| formula | symmetry | theory | remark | magnetic moment per atom [Bohr magnetons per atom] |
|---|---|---|---|---|
| Cd2MnBa2As2O2 | I4/mmm, no. 139 | r2SCAN meta-GGA | - | 0.00 |
| intermetallic SrCa2Ga4 | Immm, no. 71 | r2SCAN meta-GGA | - | 0.00 |
| intermetallic Ca3ErPd4 | P4/mmm, no. 123 | r2SCAN meta-GGA | 4f moments left out | 0.00 |
| Al2Ag2SeS3 | C2, no. 5 | r2SCAN meta-GGA | - | 0.00 |
| intermetallic YHfRh | P4/nmm, no. 129 | r²SCAN+rVV10 | - | 0.00 |
| cadmium aluminum bismuth telluride CdAlBiTe | R3m, no. 160 | r2SCAN meta-GGA | - | 0.00 |
| Lu3P2Se | P-3m1 | r2SCAN meta-GGA | - | 0.00 |
| bismuth thorium telluride BiTh3Te2 | P4/mmm, no. 123 | r²SCAN+rVV10 | - | 0.00 |
| Cs2S5 | P212121 | r²SCAN+rVV10 | - | 0.00 |
| InSiSe3 | P-31m, no. 162 | r²SCAN+rVV10 | - | 0.00 |
| hafnium zirconium nitride Hf3Zr2N4 | C2/m, no. 12 | r2SCAN meta-GGA | - | 0.00 |
| scandium hafnium selenide Sc2HfSe4 | C2/m, no. 12 | r2SCAN meta-GGA | - | 0.00 |
| CaCu2O2 | Pnma | r2SCAN meta-GGA | - | 0.00 |
| vanadium molybdenum oxide VMo2O6 | P42/mnm, no. 136 | HSE06 hybrid DFT | - | 0.00 |
| magnesium ruthenium silicide MgRu2Si2 | I4/mmm, no. 139 | r2SCAN meta-GGA | - | 0.00 |
| In5P3S3 | Pmm2, no. 25 | r2SCAN meta-GGA | - | 0.00 |